formula & symmetry & theory & total magnetic moment per atom [μB/atom] \\
\hline
AgAl$_3$As$_2$Te$_2$ & C2 & r²SCAN+rVV10 & 0.00 \\
KYCu$_2$P$_2$ & P$\bar{3}$m1 & r²SCAN+rVV10 & 0.00 \\
Bi$_2$O$_2$(C$_4$O$_4$) & C2/m & rev-vdW-DF2 & 0.00 \\
Cs$_2$Mg$_3$Te$_4$ & Ibam & DFT (r2SCAN) & 0.00 \\